Simulation summary

Formula, Method, Remark, Result
Σ43 (335)[1-10] symmetric tilt grain boundary in fcc Au, DFT (r2SCAN), a lower structure may exist, "largest cavity radius, center to nearest nucleus 2.25 Å"
(0 0 1)//(2̄ 2 1) asymmetric tilt boundary between CsCl-type NiAl grains misoriented by 70.5° about [110], DFT (r2SCAN), -, radius of the largest sphere containing no nuclei 2.06 Å
the Σ9 (114)[1-10] symmetric tilt grain boundary in fcc Cu, DFT (r2SCAN), a lower structure may exist; may depend on the cell's size, "largest cavity radius, center to nearest nucleus 1.90 Å"
Σ7 (321)[-111] symmetric tilt grain boundary in CsCl-type RuAl, DFT (r2SCAN), -, "largest cavity radius, center to nearest nucleus 1.94 Å"